Calculated properties

- the aqueous half-reaction [CeF4(H2O)4] + e⁻ ⇌ [CeF4(H2O)2]⁻ + 2 H2O: r²SCAN-D4/SMD//B3LYP-D4 with no outer waters and a literature proton hydration energy (remark: the same calculation in ωB97M-V/SMD missed its lab check; the method's mean absolute error on like measurements is 0.26 V; Ce's f orbital was held fixed, which can move it by several kJ/mol) standard reduction potential E° versus the standard hydrogen electrode -0.33 V
- aqueous half-reaction [Cu(C2H7NO)(H2O)4]²⁺ + e⁻ ⇌ [Cu(C2H7NO)(H2O)2]⁺ + 2 H2O, ligand, in any protonation state: ethanolamine: ωB97M-V/SMD//B3LYP-D4 with no outer waters and a literature proton hydration energy (remark: this method missed its lab check; the method's mean absolute error on like measurements is 0.49 V) standard reduction potential E° versus the standard hydrogen electrode 0.51 V
- half-cell reaction [As(HPO₄)(OH)₄]⁻ + 2 H⁺ + 2 e⁻ ⇌ [As(HPO₄)(OH)₂]⁻ + 2 H₂O (aqueous), ligand, in any protonation state: phosphate: ωB97M-V/SMD//B3LYP-D4 with 12 explicit outer waters plus a DLPNO-CCSD(T) correction found without them (remark: the method's mean absolute error on like measurements is 0.09 V) standard reduction potential E° versus the standard hydrogen electrode 0.74 V
- aqueous half-reaction [Ce(H2PO4)(H2O)8]³⁺ + e⁻ ⇌ [Ce(H2PO4)(H2O)7]²⁺ + H2O, ligand, in any protonation state: phosphate: PBE0-D3(BJ)/SMD//B3LYP-D4 with 12 explicit outer waters (remark: the method's mean absolute error on like measurements is 0.19 V) standard reduction potential E° versus the standard hydrogen electrode 2.29 V
- aqueous half-reaction [SnF(H2O)5]³⁺ + 2 e⁻ ⇌ [SnF(H2O)3]⁺ + 2 H2O: ωB97M-V/SMD//B3LYP-D4 with no outer waters and a literature proton hydration energy (remark: this method missed its lab check; the method's mean absolute error on like measurements is 0.49 V) standard reduction potential E° versus the standard hydrogen electrode 1.19 V
- aqueous half-reaction [RuF(OH)4(H2O)]⁻ + H⁺ + e⁻ ⇌ [RuF(OH)3(H2O)2]⁻: r²SCAN-D4/SMD//B3LYP-D4 with no outer waters (remark: the same calculation in ωB97M-V/SMD missed its lab check; the method's mean absolute error on like measurements is 0.26 V) standard reduction potential E° versus the standard hydrogen electrode -0.27 V
- aqueous half-reaction [Ru(OH)3(H2O)3] + H⁺ + e⁻ ⇌ [Ru(OH)2(H2O)4]: ωB97M-V/SMD//B3LYP-D4 with 12 explicit outer waters (remark: the method's mean absolute error on like measurements is 0.19 V) standard reduction potential E° versus the standard hydrogen electrode -0.07 V
- proton-coupled electron transfer [VOCl(H₂O)₄]⁺ + e⁻ + H⁺ → [VCl(OH)(H₂O)₄]⁺ in water: PBE0-D3(BJ)/SMD//B3LYP-D4 with no outer waters (remark: the same calculation in ωB97M-V/SMD missed its lab check; the method's mean absolute error on like measurements is 0.38 V) standard reduction potential E° versus the standard hydrogen electrode 0.49 V